First-principles data

- CuInTe2 in I-42d, interstitial H: the study of a defect (r2SCAN+rVV10, against HSE06's band edges) energy of formation of the defect with the Fermi energy at the gap centre, in the growth limit that favours it 2.02 eV